ZnSr3O in Pm-3m was studied in r2SCAN+rVV10, where its 3d orbital population per Zn atom (occupied states) equals 10, its zinc 3d band centre (filled states only, Fermi level at zero) equals -6.90 eV, its 2p orbital population per O atom (occupied states) equals 5.4 and its oxygen 2p band centre (filled states only, Fermi level at zero) equals -4.49 eV. TlNaSiF6 in P312 was studied in r²SCAN, where its mean Bader charge on sodium atoms equals 0.91 e, its mean Bader charge on thallium atoms equals 0.94 e, its mean Bader charge on silicon atoms equals 3.41 e and its mean Bader charge on fluorine atoms equals -0.88 e.